Mn1 O7 Sb2 Zn1 [C2], uniaxially strained by +0.8% along [010] by SevenNet-0 (machine-learned potential) -> volume 15.0 Å³/atom